{"formula": "Sb diffusion along the (11-22)[1-100] symmetric tilt grain boundary in hcp Ru", "xc": "r2SCAN", "remark": "this method missed its lab check", "migration barrier of the pair of substitutional Sb and a vacancy on Ru sites (along [1-100]) [eV]": 2.16, "migration barrier of the pair of substitutional Sb and a vacancy on Ru sites (along [11-2-3]) [eV]": 1.80}